Computed values

Compound & Space group & Case & Method & Remark & Result \\
\hline
gaseous SeEtF⁺ & - & doublet, cation of: ethylfluoroselenium & ωB97X-D3(BJ) & - & Se-C distance (center to ligand) 1.907 Å; Se-F distance 1.689 Å; C-Se-F angle 98 degrees \\
underdense amorphous InGaZnO4 of density 4.75 g/cm³ & - & O atom (bonded to 3 In and 1 Zn; 3.13 Å from the defect) at an O vacancy (charge +2; the missing O was bonded to 2 In and 2 Zn; nearest metals Zn at 1.9 Å, Zn at 2.3 Å, In at 2.3 Å, In at 3.0 Å and Zn at 3.3 Å) & DFT (r2SCAN) & not checked against measurements; a learned potential made the glass; the structure isn't a minimum in HSE06; includes a lasting rearrangement of the glass; without the cell's charged background, about 0.2 eV higher per unit of positive charge; with the core hole its sign may differ & initial-state O 1s binding-energy shift (relative to its element's mean in the defect-free film) 0.98 eV; initial-state O 1s binding-energy shift (relative to the same atom without the defect) 0.11 eV \\
gaseous Zn(CH2tBu)Cl & - & name: chloro(neopentyl)zinc & binary-encounter-Bethe (BEB) theory on Hartree-Fock orbitals with an ωB97M-V threshold & not checked against measurements & electron-impact ionization rate coefficient (Maxwellian electrons, kT = 2 eV) 3e-16 m³/s; electron-impact ionization rate coefficient (Maxwellian electrons, kT = 3 eV) 2.9e-15 m³/s; electron-impact ionization rate coefficient (Maxwellian electrons, kT = 5 eV) 2.1e-14 m³/s; electron-impact ionization rate coefficient (Maxwellian electrons, kT = 10 eV) 1.2e-13 m³/s \\
hexagonal SiC (silicon carbide) & P63mc & struck Si lattice atom, 4H structure, one of the nonequivalent lattice sites, 4-fold coordinated by C, 192-atom simulation cell, T = 0 K, initial velocity along [0.71 0.07 -0.78 1] at 22° to a nearest-neighbor direction, aimed 0.7 Å wide of the C atom 1.8 Å ahead & r2SCAN molecular dynamics & - & greatest kinetic energy of any other atom (after a recoil of 42.8 eV) 15.9 eV; greatest kinetic energy of any other atom (after a recoil of 51.4 eV) 18.9 eV; greatest kinetic energy of any other atom (after a recoil of 61.6 eV) 22.2 eV; greatest kinetic energy of any other atom (after a recoil of 67.5 eV) 24.0 eV; greatest kinetic energy of any other atom (after a recoil of 74 eV) 26.0 eV \\
loss of a C atom from CHCCCHCHC* to the Ni/Si-terminated NiSi(111) surface, leaving CHCHCCCH* + C* & - & - & harmonic transition-state theory on r2SCAN+rVV10//rev-vdW-DF2 & the same calculation in rev-vdW-DF2 missed its lab check on barriers; the surface itself rearranges & log10 of the backward rate constant in s⁻¹ (300 °C, per site at unit coverages) 0.0 \\
bare W(110) & - & C atom (in C3H7Si; bonded to 2 H, C and Si) of reacted Si(nPr)Cl3 (split into C3H7Si (on W) and 3 × Cl (on W)), coverage 0.88 per nm² & PBEsol ΔSCF on r2SCAN+rVV10 geometries & not checked against measurements; other products may be lower & core-level C 1s binding-energy shift (relative to C bonded to 2 H, C and Si in gaseous Si(nPr)Cl3, after adding the adsorbate-free surface's work function) -1.69 eV \\
interstitial O in amorphous In-Ga-Zn oxide (In:Ga:Zn = 1:1:2) & - & at a site where it rests at charge 0 as a peroxide ion, with O bonded to Ga at 1.97 Å, Ga at 2.05 Å, and O bonded to Ga at 1.92 Å, Zn at 1.95 Å, Fermi level at the conduction band minimum, against ½O2 & DD-PBE0 & a learned potential made the glass; not checked against measurements, and a related check on crystals missed; a single hole may be bound too weakly; one site in one model; includes a lasting rearrangement of the glass & formation energy (charge -1) 0.05 eV \\
zinc-blende GaAs & F-43m & B on Ga's site next to interstitial H, charge +1, atom: Ga with 1 H at 1.92 Å and 3 As at 2.39 to 2.40 Å, 1.9 Å from the defect & r2SCAN ΔSCF & such values missed their lab check, which had only other elements; one k-point can split like atoms by about 0.3 eV & core-level Ga 2p binding-energy shift (relative to the perfect crystal) 0.75 eV; initial-state part of the Ga 2p shift (relative to the perfect crystal) 0.77 eV; final-state (screening) part of the Ga 2p shift (relative to the perfect crystal) -0.02 eV \\
gas-phase reaction CH3CH2CH2CH3 → CH3CH2CH2 + CH3 & - & - & ωB97M-V//PBE0-D3(BJ) & not checked against measurements & reaction enthalpy at 298 K 374.6 kJ/mol \\
clean α-Al2O3(0001) surface & - & reaction NH3 → NH2* + H* (dissociative adsorption), 1.37 nm² surface cell & transition-state theory on HSE06-D3(BJ)//r2SCAN+rVV10 & r2SCAN+rVV10 missed its lab check on barriers & log10 of the rate constant of crossing the barrier in s⁻¹ (from the adsorbed state, 100 °C) 0.5; log10 of the rate constant of crossing the barrier in s⁻¹ (from the adsorbed state, 200 °C) 2.8; log10 of the rate constant of crossing the barrier in s⁻¹ (from the adsorbed state, 300 °C) 4.3; log10 of the rate constant of crossing the barrier in s⁻¹ (from the adsorbed state, 400 °C) 5.3 \\
bare Re(0001) & - & etch step ClF3(g) → ClF (on 3 Re) + F (on 1 Re) + F (on 3 Re) (ClF3 breaking its Cl-F bond), 1.05 nm² cell & r2SCAN+rVV10 & - & zero-point correction to the reaction energy (from the separated reactants to the product) -0.03 eV \\
bare Mo(110) & - & surface Mo atom (bonded to H and 10 Mo, and to S of the adsorbate; 0.1 Å above the adsorbate-free surface's top heavy atom) beside reacted HexSH (split into C6H13S (on Mo) and H (on Mo)), coverage 0.89 per nm² & RPBE ΔSCF on r2SCAN+rVV10 geometries & its lab check passed, but had no case like this; other products may be lower & core-level Mo 3d5/2 binding energy (from the Fermi level, calibrated to one measured line) 227.85 eV; core-level Mo 3d5/2 binding-energy shift (relative to the substrate's own line) -0.04 eV \\